Computed values

La3Cu2Au (space group #164) by r²SCAN → formation energy -0.35 eV per atom
VFe4 (space group #87) by r²SCAN → formation energy -0.09 eV per atom
yttrium monotelluride (space group #194) by r²SCAN+rVV10 → formation energy -1.52 eV per atom
Zr4CuGa (space group #97) by r²SCAN → formation energy -0.31 eV per atom
Ti4RuBi2 (space group #140) by r²SCAN → formation energy -0.34 eV per atom
CaZnP (space group #12) by r²SCAN → formation energy -0.90 eV per atom
CaAu4Al3 (space group #123) by r²SCAN → formation energy -0.50 eV per atom
Ac4N3 (space group #166) by r²SCAN+rVV10 → formation energy -1.17 eV per atom
C22H24O2 (space group P-1) by r²SCAN+rVV10 → formation energy -0.15 eV per atom
TiAu4Al (space group C2/m) by r²SCAN → formation energy -0.41 eV per atom
Y2NiF8 (space group #12) by r²SCAN+U → formation energy -3.85 eV per atom
Li2AgIn (space group #216) by r²SCAN → formation energy -0.31 eV per atom